We ran r2SCAN on Rb2TlHoF6 (I4/m) and found that its ΔHf is -3.35 eV atom⁻¹.
We ran r²SCAN+rVV10 on Na₆BaBr₈ (Fm-3m) and found that its ΔHf is -1.89 eV atom⁻¹.
We ran r²SCAN+rVV10 on NaTl2U3Se8 (R3m) and found that its ΔHf is -1.19 eV atom⁻¹.
We ran r2SCAN on Sr3Au2Sn (P4/mmm) and found that its ΔHf is -0.74 eV atom⁻¹.
We ran r2SCAN on Hf₂V₄Ga₃C₃ (C2/c) and found that its ΔHf is -0.70 eV atom⁻¹.
We ran r2SCAN on Cs₂AgSc₃F₁₂ (R-3m) and found that its ΔHf is -3.66 eV atom⁻¹.
We ran r2SCAN on Rb₃Na₂NpO₆ (C2/m) and found that its ΔHf is -2.18 eV atom⁻¹.
We ran r²SCAN+U on Ca₂U₂O₇ (P-1) and found that its ΔHf is -3.56 eV atom⁻¹.
We ran r²SCAN+rVV10 on C₁₄H₁₃BrN₂O₂S (P-1) and found that its ΔHf is -0.08 eV atom⁻¹.
We ran r2SCAN on Sc₂MoPt₉ (P4/mmm) and found that its ΔHf is -0.82 eV atom⁻¹.
When CaTi₂O₅ (Cmcm) is calculated with r2SCAN, the ΔHf is -3.33 eV atom⁻¹.
When AgScCr2O7 (C2) is calculated with r²SCAN+U, the ΔHf is -2.03 eV atom⁻¹.
When BaRh2InGa (P4/nmm) is calculated with r2SCAN, the ΔHf is -0.59 eV atom⁻¹.
When Mg₂SbN (R-3m) is calculated with r2SCAN, the ΔHf is -0.66 eV atom⁻¹.
We ran r²SCAN+rVV10 on FrSrAt₃ (Cmcm) and found that its ΔHf is -1.64 eV atom⁻¹.
When Zr2PtZn16 (R3m) is calculated with r2SCAN, the ΔHf is -0.26 eV atom⁻¹.